DFT results

crystal & space group & method & minimum interatomic distance excluding H atoms [Å] \\
\hline
ordered Si$_{0.5}$Ge$_{0.25}$Sn$_{0.25}$ & #10 & r2SCAN & 2.418 \\
SnGe2 & C2/m & r2SCAN & 2.449 \\
SiGe & Cm & r2SCAN & 2.351 \\
ordered Sn$_{0.25}$Ge$_{0.75}$ & #5 & r2SCAN & 2.465 \\
ordered Sn$_{0.5}$Ge$_{0.25}$Si$_{0.25}$ & #6 & r2SCAN & 2.457 \\
Ge5 Si1 & #4 & HSE06 & 2.427 \\